DFT results

CHGNet 0.3.0 (machine-learned potential) gives orthorhombic Mg3SeTe2 in Imm2, #44 (+2.25% isotropic strain within the (010) plane) a wavenumber of the lowest-lying optical phonon at the Brillouin zone centre (negative if imaginary) of 40.73 cm^-1.

GGA-PBE gives α-Ta2C in P-3m1 (-1% biaxial strain in the (0001) plane) a wavenumber of the lowest-lying optical phonon at the Brillouin zone centre (negative if imaginary) of 125.4 cm^-1.